First-principles data

| Formula | Space group | Functional | Remark | Total magnetic moment per atom [Bohr magnetons per atom] |
|---|---|---|---|---|
| Li-La-Pd compound Li$_{3}$LaPd$_{2}$ | C2/m, #12 | r2SCAN meta-GGA | - | 0.00 |
| cubic strontium molybdenum trioxide | Pm$\bar{3}$m, #221 | r2SCAN meta-GGA | - | 0.00 |
| FIn$_{32}$P$_{31}$ | P$\bar{4}$3m, #215 | r2SCAN+rVV10 | - | 0.00 |
| As$_{3}$Mg$_{2}$PSn$_{2}$ | C2, #5 | r2SCAN meta-GGA | - | 0.00 |
| CaCe3Se4 | C2/m | r2SCAN+rVV10 | - | 0.00 |
| barium hexatitanate | P$\bar{1}$, #2 | r2SCAN meta-GGA | - | 0.00 |
| Mg-Ag-Ga compound Mg$_{3}$Ag$_{6}$Ga | P2$_{1}$/m, #11 | r2SCAN meta-GGA | - | 0.00 |
| W-Ir-Zn compound WIr$_{2}$Zn | P4/mmm, #123 | r2SCAN meta-GGA | - | 0.00 |
| Fe8Ir | R-3 | r2SCAN meta-GGA | - | 2.49 |
| Li2Co3NbO8 | R-3m | r2SCAN+rVV10 | - | 0.00 |
| barium manganese oxide Ba$_{8}$Mn$_{8}$O$_{23}$ | Amm2, #38 | r2SCAN+U | - | 0.00 |
| Nb-W compound Nb$_{5}$W$_{4}$ | I4/mmm, #139 | r2SCAN meta-GGA | - | 0.00 |
| AgAl$_{3}$As$_{2}$Te$_{2}$ | P$\bar{4}$m2, #115 | HSE06+D3 | - | 0.00 |
| Rh2InSi | P4/mmm | r2SCAN+rVV10 | - | 0.00 |
| barium gold antimonide Ba$_{6}$Au$_{3}$Sb | P2$_{1}$/m, #11 | r2SCAN meta-GGA | - | 0.00 |
| Pd-Au-In compound Pd$_{2}$Au$_{3}$In$_{3}$ | P$\bar{6}$2m, #189 | r2SCAN+rVV10 | - | 0.00 |
| calcium lead oxide CaPbO$_{2}$ | Pmmn, #59 | r2SCAN+rVV10 | - | 0.00 |
| yttrium titanium oxysulfide | I4/mmm, #139 | HSE06 hybrid DFT | - | 0.00 |
| Ca2N2Pb | P42/mbc | r2SCAN meta-GGA | - | 0.00 |
| Ag2GaBS4 | I-4 | r2SCAN meta-GGA | - | 0.00 |
| lithium gadolinium copper arsenide LiGdCu$_{2}$As$_{2}$ | P$\bar{3}$m1, #164 | r2SCAN meta-GGA | the magnetic order is undecided | 1.17 |
| CrFeO$_{6}$Te | P4$_{2}$nm, #102 | r2SCAN+U | - | 0.22 |
| In$_{4}$SbSe$_{3}$ | I4/mmm, #139 | r2SCAN+rVV10 | - | 0.00 |
| Sr-Ac-Rh compound SrAcRh | Pmmn, #59 | rev-vdW-DF2 | - | 0.00 |